Computed values

1. clean (001) face of HfO2 in the monoclinic phase, surface Hf atom (bonded to 4 O, and to Cl of the adsorbate; 0.8 Å below the adsorbate-free surface's top heavy atom) beside reacted HCl (split into Cl (on Hf) and H (on O)), coverage 0.95 per nm²: r2SCAN ΔSCF on r2SCAN+rVV10 geometries (remark: its lab check passed, but had no case like this; the surface is metastable, as it has a lower form; other products may be lower; less sure for a transition metal in a compound) core-level Hf 4f7/2 binding-energy shift (relative to the substrate's own line) -0.04 eV, initial-state part of the Hf 4f7/2 shift (relative to the substrate's own line) -0.26 eV, final-state (screening) part of the Hf 4f7/2 shift (relative to the substrate's own line) 0.22 eV